Calculated properties

When an O vacancy defect adjacent to a Ge vacancy defect in α-quartz germanium dioxide (charge +1, spin 1/2, about C1 symmetry, nucleus: Ge with 4 O at 1.74 to 1.75 Å, 4.42 Å from the atom with the most spin) is calculated with r²SCAN on HSE06 geometries, the ⁷³Ge quadrupolar coupling constant is 6.22 MHz and the N↑ − N↓ in the atom's Voronoi cell is -0.001 electrons.
We ran r²SCAN on HSE06 geometries on Ge on the Zr site adjacent to Ge on the Zr site in monoclinic zirconia in No. 14 (charge -1, spin 1/2, about C1 symmetry, nucleus: Ge with 5 O at 1.85 to 1.97 Å, part of the defect, 4.15 Å from the atom with the most spin) (remark: this charge is never the stable one) and found that its ⁷³Ge quadrupolar coupling constant is -25.5 MHz and its N↑ − N↓ in the atom's Voronoi cell is 0.001 electrons.